Calculated properties

At the PBEsol ΔSCF on r2SCAN+rVV10 geometries level, a surface Hf atom (bonded to 6 O, and to N of the adsorbate; 1.6 Å below the adsorbate-free surface's top heavy atom) beside the adsorbed product of the step O-Ta(NMe2)4* + H2O → O-Ta(NMe2)3(OH)* + HNMe2 (earlier: Ta(NMe2)5 binds at O-H and loses NMe2 as HNMe2) on hydroxylated monoclinic HfO₂(1̄11) surface (2.3 terminal OH/nm², 2.3 bridging OH/nm²) (coverage 0.76 per nm²) (remark: its lab check passed, but had no case like this; the product may have lower forms; less sure for a transition metal in a compound) shows a Hf 4f7/2 CLS relative to the substrate component of -0.10 eV.